## gaseous MnBr3⁻, sextet, anion of: manganese tribromide
ωB97X-D3(BJ) results
Hirshfeld charge on the Mn atom: 0.25 e
Hirshfeld charge on each Br atom: -0.42 e
Hirshfeld spin population on the Mn atom: 4.65
Hirshfeld spin population on each Br atom: 0.12